Relaxed structures from a DFT study of Cu on Ge's site at the 90° Shockley partial in Ge (Fd-3m)

They can include metastable forms and reference structures, such as a clean host or a free molecule. Learned potentials proposed many of the starting structures, and made any amorphous part.

The defect in the dipole's cell (CuGe575, charge +1), relaxed in r2SCAN:
576
Lattice="19.6666 -19.7399 -0.006 21.9507 19.7399 -0.0039 0 0 16.0607" pbc="T T T"
Ge 17.189 -13.552 0.035
Ge 24.104 -13.555 0.042
Ge 19.499 -12.733 0.032
Ge 26.372 -12.684 0.035
Ge 12.458 -10.278 0.025
Ge 19.464 -10.268 -0.005
Ge 7.801 -6.945 0.049
Ge 10.132 -6.041 0.047
Ge 33.216 -3.041 0.04
Ge 32.102 3.531 0.036
Ge 32.086 6.051 0.026
Ge 34.414 6.959 0.032
Ge 27.422 9.449 -0.001
Ge 22.751 10.279 -0.003
Ge 29.757 10.292 0.024
Ge 15.835 12.701 0.012
Ge 22.715 12.745 0.031
Ge 18.108 13.563 0.021
Ge 25.027 13.565 0.041
Ge 21.934 -16.854 0.09
Ge 17.3 -16.015 0.066
Ge 10.119 -3.518 0.072
Ge 5.279 -2.87 0.108
Ge 39.667 -0.41 0.133
Ge 36.948 2.885 0.066
Ge 9.04 3.032 0.121
Ge 4.541 3.728 0.1
Ge 18.006 16.017 0.062
Ge 24.921 16.03 0.082
Ge 20.28 16.86 0.075
Ge 2.582 0.421 0.183
Ge 37.337 0.427 0.158
Ge 4.937 -0.409 0.26
Ge 32.855 -0.654 0.359
Ge 9.483 0.653 0.552
Ge 30.629 -0.462 1.461
Ge 11.858 0.669 1.502
Ge 16.45 -0.411 1.777
Ge 18.813 0.411 1.849
Ge 29.773 -10.215 1.945
Ge 32.068 -7.045 1.939
Ge 27.545 -6.131 1.936
Ge 20.789 -3.692 1.925
Ge 27.631 -3.678 1.928
Ge 13.73 -3.628 1.906
Ge 16.131 -2.861 1.905
Ge 23.129 -2.857 1.929
Ge 29.93 -2.845 1.856
Ge 23.572 -0.417 1.942
Ge 19.109 2.866 1.905
Ge 12.307 3.051 1.871
Ge 28.543 3.611 1.945
Ge 21.445 3.701 1.923
Ge 14.619 3.762 1.887
Ge 14.677 6.204 1.927
Ge 16.98 7.001 1.949
Ge 10.121 7.109 1.945
Ge 12.423 10.272 1.948
Ge 13.681 -13.578 2.045
Ge 20.661 -13.558 2.048
Ge 16.001 -12.739 2.036
Ge 22.956 -12.728 2.043
Ge 15.973 -10.265 2.006
Ge 22.92 -10.266 2.001
Ge 18.3 -9.45 1.997
Ge 11.292 -9.418 2.034
Ge 25.213 -9.417 1.991
Ge 18.337 -6.982 1.961
Ge 25.244 -6.964 1.96
Ge 11.305 -6.911 2.041
Ge 20.667 -6.159 1.957
Ge 34.36 -6.245 2.018
Ge 13.663 -6.113 1.96
Ge 26.037 0.369 2.006
Ge 26.153 2.846 1.958
Ge 28.57 6.103 1.967
Ge 21.554 6.167 1.956
Ge 30.918 6.927 2.025
Ge 23.885 6.986 1.967
Ge 17 9.449 1.983
Ge 30.926 9.433 2.029
Ge 23.917 9.456 2
Ge 19.294 10.284 1.994
Ge 26.245 10.276 2.007
Ge 19.253 12.743 2.03
Ge 26.217 12.752 2.043
Ge 21.549 13.569 2.042
Ge 18.476 -16.847 2.089
Ge 20.771 -16.02 2.09
Ge 6.591 -6.147 2.063
Ge 34.297 -3.821 2.061
Ge 6.509 -3.671 2.103
Ge 36.529 -2.894 2.069
Ge 8.828 -2.768 2.119
Ge 33.41 2.776 2.063
Ge 5.688 2.897 2.119
Ge 35.714 3.688 2.058
Ge 7.912 3.827 2.117
Ge 7.849 6.261 2.055
Ge 21.438 16.03 2.082
Ge 23.733 16.856 2.097
Ge 1.468 -0.417 2.187
Ge 36.276 -0.43 2.181
Ge 40.737 0.425 2.164
Ge 33.949 0.342 2.275
Ge 6.049 0.443 2.293
Ge 8.428 -0.326 2.488
Ge 12.929 -0.312 3.582
Cu 30.605 0.454 3.634
Ge 15.328 0.427 3.76
Ge 28.623 -7.008 3.944
Ge 30.92 -6.243 3.93
Ge 30.893 -3.821 3.891
Ge 17.282 -3.695 3.919
Ge 24.189 -3.727 3.943
Ge 19.641 -2.875 3.923
Ge 12.559 -2.762 3.904
Ge 19.938 -0.42 3.857
Ge 22.296 0.416 3.871
Ge 29.733 2.625 3.888
Ge 15.673 2.875 3.886
Ge 22.584 2.875 3.926
Ge 17.992 3.694 3.912
Ge 24.947 3.69 3.935
Ge 11.259 3.937 3.902
Ge 11.261 6.339 3.941
Ge 13.575 7.048 3.937
Ge 19.489 -12.744 4.049
Ge 12.463 -10.272 4.039
Ge 19.453 -10.281 4.011
Ge 26.337 -10.248 4.004
Ge 21.762 -9.46 4.004
Ge 14.798 -9.442 4.009
Ge 28.628 -9.43 3.954
Ge 14.826 -6.959 3.973
Ge 21.791 -7 3.971
Ge 17.177 -6.163 3.962
Ge 24.097 -6.176 3.967
Ge 33.147 -2.983 4.048
Ge 26.492 -2.928 3.954
Ge 32.109 3.552 4.032
Ge 32.105 6.066 4.03
Ge 18.097 6.157 3.952
Ge 25.044 6.161 3.97
Ge 20.409 6.989 3.964
Ge 27.396 6.965 3.965
Ge 34.423 6.97 4.044
Ge 13.572 9.471 3.951
Ge 20.44 9.455 3.998
Ge 27.421 9.451 4.009
Ge 15.868 10.272 3.993
Ge 22.752 10.277 4.009
Ge 29.759 10.287 4.038
Ge 15.829 12.708 4.033
Ge 22.716 12.744 4.045
Ge 18.102 13.568 4.041
Ge 21.935 -16.855 4.107
Ge 17.28 -16.025 4.088
Ge 17.177 -13.562 4.052
Ge 24.103 -13.557 4.057
Ge 26.371 -12.685 4.05
Ge 7.803 -6.948 4.064
Ge 10.133 -6.043 4.062
Ge 10.121 -3.52 4.087
Ge 5.28 -2.871 4.124
Ge 27.066 -0.556 4.141
Ge 36.922 2.876 4.088
Ge 9.041 3.031 4.136
Ge 4.541 3.727 4.115
Ge 25.029 13.564 4.055
Ge 17.998 16.023 4.081
Ge 24.922 16.028 4.097
Ge 20.272 16.863 4.097
Ge 32.661 -0.591 4.165
Ge 39.623 -0.413 4.183
Ge 2.584 0.42 4.203
Ge 37.267 0.415 4.224
Ge 4.938 -0.41 4.277
Ge 9.488 0.653 4.567
Ge 29.429 -0.494 5.388
Ge 11.864 0.669 5.515
Ge 16.45 -0.413 5.792
Ge 32.067 -7.059 5.929
Ge 27.555 -3.813 5.947
Ge 20.758 -3.707 5.942
Ge 13.728 -3.63 5.921
Ge 16.13 -2.864 5.92
Ge 23.083 -2.876 5.942
Ge 29.8 -2.923 5.865
Ge 23.332 -0.418 5.905
Ge 18.812 0.41 5.861
Ge 25.66 0.398 5.902
Ge 26.086 2.846 5.938
Ge 19.106 2.864 5.919
Ge 12.31 3.051 5.885
Ge 28.507 3.596 5.853
Ge 21.44 3.7 5.931
Ge 14.622 3.76 5.9
Ge 14.679 6.202 5.94
Ge 15.962 -10.278 6.022
Ge 22.904 -10.287 6.018
Ge 29.771 -10.217 5.959
Ge 18.29 -9.462 6.013
Ge 25.194 -9.451 6.011
Ge 11.287 -9.426 6.049
Ge 18.323 -6.994 5.977
Ge 25.205 -7.01 5.982
Ge 20.65 -6.173 5.972
Ge 27.506 -6.232 5.968
Ge 34.339 -6.215 6.024
Ge 13.66 -6.116 5.975
Ge 28.551 6.092 5.958
Ge 21.554 6.166 5.969
Ge 30.908 6.907 6.03
Ge 16.982 6.998 5.962
Ge 23.884 6.988 5.977
Ge 10.121 7.108 5.96
Ge 17.001 9.447 5.995
Ge 30.92 9.42 6.045
Ge 23.916 9.458 6.013
Ge 12.424 10.261 5.952
Ge 19.294 10.283 6.008
Ge 26.244 10.276 6.018
Ge 19.253 12.743 6.044
Ge 18.472 -16.851 6.103
Ge 20.767 -16.027 6.105
Ge 13.659 -13.595 6.063
Ge 20.653 -13.568 6.063
Ge 15.984 -12.754 6.054
Ge 22.948 -12.743 6.059
Ge 11.303 -6.916 6.057
Ge 6.592 -6.148 6.077
Ge 34.265 -3.777 6.061
Ge 6.512 -3.672 6.117
Ge 36.501 -2.879 6.08
Ge 8.83 -2.768 6.133
Ge 33.351 2.781 6.072
Ge 5.69 2.896 6.134
Ge 35.681 3.666 6.086
Ge 7.913 3.826 6.132
Ge 7.849 6.26 6.07
Ge 26.218 12.751 6.057
Ge 21.55 13.566 6.056
Ge 21.437 16.027 6.096
Ge 23.732 16.854 6.112
Ge 1.468 -0.42 6.204
Ge 36.039 -0.439 6.195
Ge 40.737 0.423 6.182
Ge 33.581 0.304 6.271
Ge 6.053 0.442 6.308
Ge 8.434 -0.325 6.503
Ge 12.931 -0.312 7.598
Ge 28.984 0.357 7.659
Ge 15.33 0.427 7.777
Ge 30.924 -6.279 7.918
Ge 30.9 -3.865 7.869
Ge 17.271 -3.701 7.939
Ge 19.626 -2.881 7.945
Ge 26.492 -2.88 7.931
Ge 12.56 -2.762 7.92
Ge 19.901 -0.421 7.894
Ge 26.673 -0.413 7.942
Ge 22.239 0.423 7.917
Ge 29.578 2.774 7.917
Ge 15.673 2.875 7.902
Ge 22.567 2.878 7.944
Ge 17.993 3.692 7.928
Ge 24.93 3.697 7.94
Ge 11.263 3.936 7.917
Ge 19.45 -10.282 8.027
Ge 26.335 -10.258 8.022
Ge 14.785 -9.456 8.025
Ge 21.76 -9.458 8.02
Ge 28.63 -9.452 7.978
Ge 14.817 -6.97 7.989
Ge 21.786 -6.995 7.987
Ge 28.626 -7.037 7.97
Ge 17.167 -6.17 7.979
Ge 24.092 -6.162 7.982
Ge 24.187 -3.703 7.958
Ge 18.098 6.154 7.966
Ge 25.038 6.166 7.984
Ge 11.263 6.338 7.956
Ge 13.577 7.048 7.95
Ge 20.409 6.988 7.978
Ge 27.393 6.961 7.971
Ge 27.419 9.449 8.019
Ge 13.573 9.47 7.962
Ge 20.44 9.453 8.012
Ge 15.866 10.277 8
Ge 22.752 10.277 8.023
Ge 15.823 12.716 8.031
Ge 21.935 -16.858 8.121
Ge 17.277 -16.03 8.101
Ge 17.172 -13.566 8.067
Ge 24.101 -13.561 8.073
Ge 19.486 -12.747 8.064
Ge 26.37 -12.693 8.067
Ge 12.447 -10.292 8.056
Ge 7.802 -6.949 8.078
Ge 10.133 -6.043 8.077
Ge 10.122 -3.52 8.102
Ge 33.136 -2.995 8.088
Ge 5.282 -2.871 8.137
Ge 36.916 2.874 8.099
Ge 32.052 3.501 8.06
Ge 4.541 3.723 8.13
Ge 32.06 6.03 8.055
Ge 34.394 6.941 8.062
Ge 29.757 10.285 8.051
Ge 22.717 12.743 8.059
Ge 18.097 13.572 8.05
Ge 25.03 13.563 8.069
Ge 17.986 16.03 8.089
Ge 24.924 16.027 8.11
Ge 20.264 16.863 8.104
Ge 39.574 -0.416 8.166
Ge 2.589 0.418 8.214
Ge 37.191 0.405 8.192
Ge 9.045 3.03 8.151
Ge 4.943 -0.41 8.29
Ge 32.639 -0.615 8.438
Ge 9.493 0.652 8.582
Ge 30.277 -0.649 9.437
Ge 11.87 0.669 9.533
Ge 16.439 -0.412 9.819
Ge 32.071 -7.06 9.94
Ge 27.567 -3.745 9.935
Ge 13.726 -3.631 9.939
Ge 29.875 -3.025 9.883
Ge 16.126 -2.864 9.94
Ge 23.322 -0.406 9.942
Ge 18.795 0.412 9.897
Ge 19.102 2.866 9.94
Ge 12.312 3.051 9.901
Ge 28.459 3.659 9.939
Ge 14.624 3.761 9.918
Ge 15.962 -10.276 10.037
Ge 22.91 -10.278 10.032
Ge 29.776 -10.227 9.98
Ge 18.29 -9.46 10.029
Ge 25.201 -9.438 10.023
Ge 18.322 -6.992 9.994
Ge 25.22 -6.991 9.99
Ge 20.649 -6.169 9.99
Ge 27.519 -6.185 9.966
Ge 34.351 -6.234 10.041
Ge 13.659 -6.117 9.992
Ge 20.757 -3.704 9.961
Ge 23.082 -2.866 9.961
Ge 25.644 0.437 9.954
Ge 26.055 2.88 9.964
Ge 21.435 3.703 9.954
Ge 28.536 6.137 9.993
Ge 14.679 6.204 9.957
Ge 21.551 6.168 9.987
Ge 16.984 6.997 9.975
Ge 23.881 6.99 9.995
Ge 10.124 7.1 9.979
Ge 17.001 9.446 10.003
Ge 23.915 9.459 10.029
Ge 12.426 10.26 9.965
Ge 19.295 10.281 10.021
Ge 26.244 10.276 10.032
Ge 18.472 -16.851 10.113
Ge 20.768 -16.025 10.118
Ge 13.661 -13.59 10.077
Ge 20.655 -13.565 10.077
Ge 15.986 -12.75 10.068
Ge 22.95 -12.737 10.073
Ge 11.286 -9.425 10.065
Ge 11.302 -6.915 10.073
Ge 6.592 -6.148 10.091
Ge 34.278 -3.802 10.08
Ge 6.512 -3.672 10.131
Ge 36.508 -2.884 10.101
Ge 8.831 -2.769 10.148
Ge 33.364 2.78 10.099
Ge 5.691 2.895 10.148
Ge 35.689 3.675 10.096
Ge 7.914 3.824 10.147
Ge 7.851 6.257 10.086
Ge 30.901 6.917 10.055
Ge 30.919 9.427 10.062
Ge 19.251 12.742 10.053
Ge 26.218 12.751 10.07
Ge 21.549 13.565 10.068
Ge 21.436 16.028 10.105
Ge 23.731 16.852 10.121
Ge 1.456 -0.422 10.201
Ge 36.124 -0.432 10.25
Ge 40.717 0.42 10.167
Ge 6.057 0.442 10.32
Ge 33.732 0.33 10.387
Ge 8.435 -0.326 10.516
Ge 12.933 -0.311 11.621
Ge 29.269 0.333 11.565
Ge 15.332 0.428 11.807
Ge 30.94 -6.306 11.949
Ge 30.943 -3.904 11.909
Ge 26.533 -2.86 11.942
Ge 12.559 -2.761 11.938
Ge 19.909 -0.418 11.923
Ge 26.875 -0.41 11.858
Ge 29.643 2.78 11.92
Ge 15.674 2.877 11.922
Ge 11.261 3.934 11.935
Ge 19.457 -10.274 12.041
Ge 26.337 -10.253 12.035
Ge 14.79 -9.45 12.041
Ge 21.768 -9.448 12.034
Ge 28.627 -9.438 11.986
Ge 14.82 -6.965 12.005
Ge 21.8 -6.984 12
Ge 28.626 -7.018 11.974
Ge 17.17 -6.166 11.996
Ge 24.11 -6.147 11.993
Ge 17.275 -3.698 11.957
Ge 24.216 -3.685 11.964
Ge 19.632 -2.876 11.966
Ge 22.25 0.428 11.957
Ge 22.565 2.884 11.969
Ge 17.995 3.694 11.952
Ge 24.922 3.712 11.978
Ge 18.098 6.157 11.984
Ge 25.033 6.178 12.008
Ge 11.263 6.336 11.975
Ge 20.412 6.986 11.999
Ge 27.382 6.987 12.004
Ge 13.575 7.052 11.966
Ge 13.572 9.476 11.98
Ge 20.44 9.452 12.028
Ge 27.415 9.466 12.042
Ge 15.872 10.264 12.013
Ge 22.754 10.272 12.042
Ge 15.835 12.697 12.044
Ge 21.936 -16.856 12.132
Ge 17.287 -16.021 12.113
Ge 17.18 -13.558 12.08
Ge 24.103 -13.558 12.087
Ge 19.493 -12.739 12.078
Ge 26.372 -12.689 12.081
Ge 12.452 -10.283 12.071
Ge 7.802 -6.945 12.095
Ge 10.132 -6.041 12.093
Ge 10.121 -3.519 12.119
Ge 33.172 -3.018 12.11
Ge 5.28 -2.872 12.15
Ge 36.928 2.88 12.114
Ge 32.088 3.53 12.08
Ge 4.542 3.725 12.143
Ge 32.074 6.051 12.073
Ge 34.406 6.953 12.078
Ge 29.756 10.291 12.07
Ge 22.716 12.74 12.074
Ge 18.105 13.567 12.065
Ge 25.029 13.561 12.083
Ge 18.002 16.023 12.103
Ge 24.922 16.026 12.123
Ge 20.276 16.861 12.118
Ge 39.626 -0.413 12.187
Ge 2.585 0.419 12.214
Ge 37.275 0.418 12.221
Ge 9.042 3.031 12.167
Ge 4.939 -0.411 12.297
Ge 32.722 -0.635 12.487
Ge 9.486 0.653 12.598
Ge 30.359 -0.632 13.49
Ge 11.86 0.668 13.549
Ge 16.458 -0.412 13.845
Ge 29.915 -3.009 13.9
Ge 23.437 -0.401 13.934
Ge 18.825 0.41 13.934
Ge 25.808 0.423 13.924
Ge 12.309 3.05 13.918
Ge 28.491 3.654 13.944
Ge 14.619 3.765 13.934
Ge 22.917 -10.27 14.046
Ge 29.773 -10.215 13.993
Ge 18.298 -9.452 14.044
Ge 25.208 -9.428 14.037
Ge 32.077 -7.062 13.978
Ge 18.334 -6.984 14.008
Ge 25.232 -6.979 14.004
Ge 20.663 -6.16 14.004
Ge 27.532 -6.17 13.98
Ge 13.661 -6.113 14.008
Ge 20.781 -3.694 13.973
Ge 27.602 -3.728 13.952
Ge 13.729 -3.628 13.955
Ge 16.13 -2.861 13.958
Ge 23.116 -2.854 13.972
Ge 19.11 2.866 13.962
Ge 26.096 2.877 13.972
Ge 21.446 3.698 13.986
Ge 28.551 6.135 13.999
Ge 14.677 6.209 13.973
Ge 21.554 6.165 14.01
Ge 16.982 7 13.993
Ge 23.886 6.983 14.028
Ge 10.12 7.109 13.992
Ge 17.001 9.447 14.024
Ge 12.427 10.26 13.991
Ge 19.296 10.281 14.037
Ge 18.483 -16.846 14.126
Ge 20.776 -16.019 14.131
Ge 13.673 -13.581 14.093
Ge 20.662 -13.558 14.091
Ge 15.996 -12.742 14.083
Ge 22.956 -12.73 14.087
Ge 15.97 -10.268 14.052
Ge 11.29 -9.42 14.081
Ge 11.304 -6.911 14.088
Ge 34.366 -6.259 14.051
Ge 6.59 -6.146 14.108
Ge 34.315 -3.836 14.09
Ge 6.508 -3.67 14.147
Ge 36.531 -2.89 14.114
Ge 33.391 2.785 14.119
Ge 35.708 3.685 14.112
Ge 7.849 6.26 14.101
Ge 30.911 6.925 14.073
Ge 30.923 9.433 14.077
Ge 23.916 9.455 14.052
Ge 26.243 10.278 14.058
Ge 19.255 12.741 14.07
Ge 26.215 12.753 14.091
Ge 21.552 13.565 14.084
Ge 21.44 16.026 14.122
Ge 23.735 16.853 14.137
Ge 8.827 -2.768 14.164
Ge 1.483 -0.418 14.217
Ge 40.762 0.429 14.182
Ge 5.688 2.896 14.163
Ge 7.911 3.826 14.162
Ge 36.196 -0.43 14.252
Ge 6.045 0.441 14.335
Ge 33.837 0.342 14.386
Ge 8.426 -0.325 14.532
Ge 12.924 -0.311 15.631
Ge 29.379 0.339 15.614
Ge 15.319 0.43 15.812
Ge 19.991 -0.419 15.943
Ge 26.986 -0.41 15.899
Ge 29.66 2.791 15.937
Ge 15.67 2.878 15.934
Ge 11.259 3.937 15.948
Ge 26.341 -10.246 16.05
Ge 21.775 -9.442 16.049
Ge 28.63 -9.425 16.002
Ge 14.826 -6.96 16.019
Ge 21.81 -6.978 16.015
Ge 28.633 -7.002 15.995
Ge 30.941 -6.267 15.976
Ge 17.178 -6.162 16.009
Ge 24.121 -6.138 16.008
Ge 30.951 -3.855 15.956
Ge 17.288 -3.693 15.969
Ge 24.241 -3.675 15.98
Ge 19.65 -2.871 15.977
Ge 12.557 -2.761 15.952
Ge 26.563 -2.85 15.962
Ge 22.381 0.407 15.988
Ge 22.601 2.871 15.989
Ge 17.99 3.698 15.964
Ge 24.967 3.668 16.011
Ge 25.053 6.148 16.031
Ge 18.095 6.16 16
Ge 11.261 6.339 15.988
Ge 20.407 6.992 16.014
Ge 27.402 6.96 16.027
Ge 13.574 7.053 15.986
Ge 13.571 9.477 16.004
Ge 20.439 9.456 16.045
Ge 15.871 10.267 16.036
Ge 14.795 -9.445 16.055
